DFT results

Q: What does DFT-r2SCAN give for Ti3FePd12 [P4/mmm]?
A: The total magnetic moment per atom is 0.00 μB per atom.